Crystal  Case  Method  Remark  Thermochemical onset at 0 K [eV]
gas-phase dissociative ionization e⁻ + AlMePh → AlPh + CH3⁺ + 2 e⁻  -  B2GP-PLYP-D3(BJ)//ωB97X-D3(BJ)  not checked against measurements  11.62
gas-phase ion-pair formation e⁻ + SiF(NMe2) → SiF⁺ + NMe2⁻ + e⁻  -  CCSD(T)//ωB97X-D3(BJ)  not checked against measurements  11.07
gas-phase ion-pair formation e⁻ + SnMe3 → SnMe2⁺ + CH3⁻ + e⁻  -  CCSD(T)//ωB97X-D3(BJ)  not checked against measurements  9.35
gas-phase dissociative ionization e⁻ + SiMe2F2 → SiMe2F⁺ + F + 2 e⁻  -  B2GP-PLYP-D3(BJ)//ωB97X-D3(BJ)  not checked against measurements  13.67
dissociative electron ionisation of an isolated WF4 molecule into WF3⁺, atomic fluorine and 2 outgoing electrons  -  B2GP-PLYP-D3(BJ)//ωB97X-D3(BJ)  not checked against measurements; a ground state's spin is unsure  13.90
gas-phase dissociative ionization e⁻ + WOCl4(SMe2) → WOCl3(SMe2)⁺ + Cl + 2 e⁻  -  B2GP-PLYP-D3(BJ)//ωB97X-D3(BJ)  not checked against measurements  9.99
the gas-phase dissociative electron attachment e⁻ + IrOCl → IrO + Cl⁻  -  r2SCAN-D4//ωB97X-D3(BJ)  not checked against measurements; a ground state's spin is unsure  0.75
formation of the Al(OH)⁺/F⁻ ion pair in electron collisions with free AlF(OH) molecules  -  ωB97M-V//ωB97X-D3(BJ)  not checked against measurements  10.14
gas-phase dissociative electron attachment e⁻ + InH(NEt2) → In(NEt2)⁻ + H  -  B2GP-PLYP-D3(BJ)//ωB97X-D3(BJ)  not checked against measurements  0.84
gas-phase dissociative ionization e⁻ + TiH(NHMe)3 → TiH(NHMe)2⁺ + NHMe + 2 e⁻  -  ωB97M-V//ωB97X-D3(BJ)  not checked against measurements  10.11
the gas-phase dissociative ionization e⁻ + InBr3(C2H4) → InBr2(C2H4)⁺ + Br + 2 e⁻  -  ωB97M-V//ωB97X-D3(BJ)  not checked against measurements  10.31
gas-phase reaction e + AlCl(OSiH3) → AlCl + SiH3O⁺ + 2e with rearrangement of the cation  -  r2SCAN-D4//ωB97X-D3(BJ)  not checked against measurements  10.22
gas-phase ion-pair formation e⁻ + SnH2(OMe2) → SnH(OMe2)⁺ + H⁻ + e⁻  -  r2SCAN-D4//ωB97X-D3(BJ)  not checked against measurements  8.09
gas-phase dissociative ionization e⁻ + nPrNH2 → C2H5⁺ + CH2NH2 + 2 e⁻  parent molecule: propylamine  r2SCAN-D4//ωB97X-D3(BJ)  -  11.32
gas-phase dissociative ionization e⁻ + SiCl3(acac) → SiCl3⁺ + acac + 2 e⁻  acac: acetylacetonato  PBE0-D3(BJ)//ωB97X-D3(BJ)  not checked against measurements  11.93
gas-phase dissociative electron attachment e⁻ + nBuSH → CH3CH2CH2CH2S + H⁻  parent molecule: 1-butanethiol  r2SCAN-D4//ωB97X-D3(BJ)  not checked against measurements  2.87
gas-phase dissociative ionization e⁻ + MoCl(PMe3) → MoCl⁺ + PMe3 + 2 e⁻  -  r2SCAN-D4//ωB97X-D3(BJ)  not checked against measurements  10.01
gas-phase dissociative ionization e⁻ + BMe3(PH3) → BMe3 + PH3⁺ + 2 e⁻  -  B2GP-PLYP-D3(BJ)//ωB97X-D3(BJ)  not checked against measurements  9.74
gas-phase dissociative electron attachment e⁻ + CoCp(C2H4) → Co(C2H4) + Cp⁻  -  PBE0-D3(BJ)//ωB97X-D3(BJ)  not checked against measurements; a ground state's spin is unsure  2.21
gas-phase electron-impact dissociative ionization SnOBr2 + e⁻ → Br⁺ + SnOBr + 2e⁻  -  B2GP-PLYP-D3(BJ)//ωB97X-D3(BJ)  not checked against measurements  14.14
GaH(PH3)⁻ formation by electron attachment to gas-phase GaH2(PH3) with loss of a neutral hydrogen atom  -  B2GP-PLYP-D3(BJ)//ωB97X-D3(BJ)  not checked against measurements  1.77
gas-phase electron-impact dissociative ionization InO(OH) + e⁻ → O⁺ + In(OH) + 2e⁻  -  CCSD(T)//ωB97X-D3(BJ)  not checked against measurements  15.89
formation of the GeO⁺/O⁻ ion pair in electron collisions with free GeO2 molecules  -  B2GP-PLYP-D3(BJ)//ωB97X-D3(BJ)  not checked against measurements  12.57
gas-phase dissociative ionization e⁻ + ZnEt(OSiMe3) → ZnEt + OSiMe3⁺ (rearranged) + 2 e⁻  -  r2SCAN-D4//ωB97X-D3(BJ)  not checked against measurements  10.51